Calculated properties

At the r2SCAN meta-GGA level, Ca3Sn2S7 [Pbam] shows a theoretical minimum direct band gap with spin-orbit coupling of 1.06 eV. According to r2SCAN meta-GGA, As1 Ge3 S2 Y6 [C2/m] has a closest Y–S contact distance of 2.85 Å, a closest Y–Ge contact distance of 2.87 Å and a closest Y–As contact distance of 2.88 Å. At the r2SCAN meta-GGA level, Ni2 Tc1 U1 [P4/mmm] shows a ρλ along the worst axis of 11.0 ×10⁻¹⁶ Ω m². At the r2SCAN meta-GGA level, Pt2 Rb1 S3 [R-3m] shows a V_zz(Rb) of -4.87 ×10²¹ V/m², a Rb quadrupolar asymmetry parameter η_Q of 0.00, a magnitude of C_Q(Rb) of 15.7 MHz, a highest zero-field quadrupole resonance frequency of the Rb nuclei of 7.86 MHz, a V_zz(S) of -6.40 ×10²¹ V/m² and a S quadrupolar asymmetry parameter η_Q of 0.37. According to r2SCAN meta-GGA, LaCo2AsN [Cmcm] (remark: metallic, and in good metals electrons carry most of the heat) has a K/μ of 1.83, a longitudinal acoustic velocity of 5.53 km s⁻¹, a transverse speed of sound of 3.11 km s⁻¹, a v_m of 3.46 km s⁻¹, a Debye temperature θ_D of 421 K and a minimum lattice contribution to the thermal conductivity of 1.1 W/m·K. According to r2SCAN meta-GGA, Au1 Ba1 Sn2 [Cmcm] has an average interband ε₂ between 800 and 2500 nm of 24. At the r2SCAN meta-GGA level, Co1 La1 Y2 [Cmcm] shows a N(E_F) of 1.02 per eV per atom. At the r2SCAN meta-GGA level, Ir1 O12 Sc6 [R-3] shows a shear elastic modulus of 76.7 GPa, an elastic modulus of 201 GPa, a Poisson ratio of 0.31, a mass per unit volume of 5.06 g/cm³, a bulk modulus under hydrostatic loading of 178 GPa and a universal anisotropy of 0.64. At the r2SCAN+rVV10 level, La6 Rh1 Sb2 [P-62m] shows a total magnetic moment per atom of 0.17 μ_B/atom. According to r2SCAN meta-GGA, H8 Li2 Ni1 Sr1 [P-3m1] has a conduction-band density-of-states effective mass of 1.0 mₑ, an effective density of states in the conduction band at 300 K of 2.5e+19 cm^-3, a gap to the next-higher conduction band of 2.17 eV, an effective mass of a hole (m*_h) of 0.60 mₑ, a hole density-of-states effective mass of 0.60 mₑ and a 300 K effective density of valence-band states N_V of 1.2e+19 cm^-3. At the r2SCAN meta-GGA level, Cs1 O3 Rh1 Sr1 [C2/m] shows a Drude plasma frequency of 1.78 eV, a v_F,rms of 2.66 ×10⁵ m/s, a resistivity–mean free path product (ρλ) of 53.7 ×10⁻¹⁶ Ω m², a min. plasma freq. of 0.04 eV, a maximum plasma energy ħω_p of 3.09 eV and a best-axis ρλ of 17.9 ×10⁻¹⁶ Ω m². According to r2SCAN meta-GGA, VWMo3 [Cmcm] has an ε_2 at 0.5 eV excluding the intraband (Drude) term of 70, an ε_2 at 0.75 eV excluding the intraband (Drude) term of 30, an ε_2 at 1 eV excluding the intraband (Drude) term of 33, an ε_2 at 1.25 eV excluding the intraband (Drude) term of 36, an ε_2 at 1.5 eV excluding the intraband (Drude) term of 35 and an ε_2 at 2 eV excluding the intraband (Drude) term of 27. According to r2SCAN meta-GGA, Ge2 Rh3 Sr1 [Imma] has a N(E_F) of 0.35 per eV per atom. At the r2SCAN+rVV10 level, C7H8N4 [P2_12_12] shows an average Bader volume of C of 9.6 Å^3, an average Bader volume of H of 5.8 Å^3 and an average Bader volume of N of 13.8 Å^3. According to r2SCAN meta-GGA, La1 N3 Nb1 Zr1 [P2_1/m] has an ε_2 at 3 eV excluding the intraband (Drude) term of 9.6 and an ε_2 at 5 eV excluding the intraband (Drude) term of 6.3. At the r2SCAN meta-GGA level, Ag2 Ba1 Ga2 [P4/nmm] shows a bare intraband plasma frequency ħω_p of 4.33 eV, a minimum unscreened ħω_p over polarizations of 3.42 eV, a lowest plasmon energy of 10.50 eV, a localized surface plasmon resonance quality factor −ε_1/ε_2 at 633 nm of 0.75, a total solar absorptance of an opaque surface of 32 % and a T_vis of a 10 nm film of 30 %. According to r2SCAN meta-GGA, SrSc4Mg5 [P4/mmm] has a V_zz(Sr) of -5.36 ×10²¹ V/m², a Sr quadrupolar asymmetry parameter η_Q of 0.01, a magnitude of C_Q(Sr) of 39.5 MHz and a highest zero-field quadrupole resonance frequency of the Sr nuclei of 6.59 MHz. At the r2SCAN meta-GGA level, Ir4 Mn1 [I4/m] shows an average Bader charge of Mn of 0.99 e and an average Bader charge of Ir of -0.25 e. At the r2SCAN meta-GGA level, Al8 Mg1 Pt6 [R-3] shows an average Bader charge of Mg of 1.62 e, an average Bader charge of Pt of -3.00 e and an average Bader charge of Al of 2.05 e. At the r2SCAN meta-GGA level, Y2Ag7Al3 [P2/m] shows a L* of 76, a redness (a*) of 6, a CIE b* of 9 and a C*_ab of 10. According to r2SCAN meta-GGA, C2 Cr1 Ga2 Ti3 [P3m1] has a d ln M/d ln V of 2.56 and a bulk modulus under hydrostatic loading of 145 GPa. At the r2SCAN meta-GGA level, LaBeGe2 [Cmcm] shows an average interband ε₂ between 800 and 2500 nm of 33. At the r2SCAN meta-GGA level, Sc5Nb [Cmmm] shows an ε_2 at 3 eV excluding the intraband (Drude) term of 11 and an ε_2 at 5 eV excluding the intraband (Drude) term of 4.2. According to r2SCAN+U, Sr2ErMoO6 [P21/c] has a 300 K effective density of valence-band states N_V of 1.5e+20 cm^-3, a separation of the two highest valence bands in the VBM spin channel of 0.00 eV and a splitting between the highest spin-up and highest spin-down valence states of 1.85 eV. At the r2SCAN shifted to the HSE06 gap with spin–orbit coupling level, Bi2TaO5F [Pca21] shows a direct absorption onset at α = 1 μm⁻¹ of 4.11 eV, a theoretical onset–gap separation (E_onset − E_gap) of 0.72 eV, a direct absorption onset at α = 10 μm⁻¹ of 4.72 eV, a direct-transition absorption coefficient α(589 nm) of 0.00 per μm and a η_max of an ideal 0.5 μm thick solar cell (direct transitions only) of 0.1 %. According to r2SCAN meta-GGA, LaSc2Ag [P4mm] has a N(E_F) of 0.72 per eV per atom. According to r2SCAN shifted to the HSE06 gap with spin–orbit coupling, Cs3NpO4(OH)2·3H2O [C2/c] has a direct absorption onset at α = 1 μm⁻¹ of 3.86 eV, a theoretical onset–gap separation (E_onset − E_gap) of 0.40 eV, a direct absorption onset at α = 10 μm⁻¹ of 4.79 eV, a direct-transition absorption coefficient α(589 nm) of 0.00 per μm and a η_max of an ideal 0.5 μm thick solar cell (direct transitions only) of 0.2 %. At the r2SCAN+U level, Fe1 Mg1 O14 P4 V1 [P1] shows a saturation magnetization of 0.14 T. At the r2SCAN+rVV10 level, Ag1 As1 S2 [P2_1/c] shows a centre of gravity of the occupied S 3p states with respect to the top of the valence band of -3.20 eV. According to r2SCAN meta-GGA, Au2 Mg3 Zr1 [Pmc2_1] has a width of the hyperbolic frequency range of 0.00 eV and an average interband ε₂ between 800 and 2500 nm of 53. According to r2SCAN meta-GGA, Sr2CrPaS6 [P21/c] has an E_form of -1.88 eV per atom. According to r2SCAN meta-GGA, Zr4CuC2N [R-3m] has a theoretical VBM–CBM gap of 0.00 eV.